| Crystal | Case | Functional | Largest slab-atom displacement at the moment the ejected AlBr comes clear [angstrom] |
|---|---|---|---|
| initially clean Al(110) surface with Br at a coverage of 4.4 × 10¹⁴ cm⁻² | recoil ejection of AlBr from the surface, collective kick of the AlBr unit (shared ligands in) along the surface normal, outward, 7 Al–Al and 1 Br–Al bonds to the surface, Al at −2.40 Å relative to the highest atom, 0.90 nm² cell, 0 K, one 2.917 eV trajectory | r2SCAN molecular dynamics | 0.20 |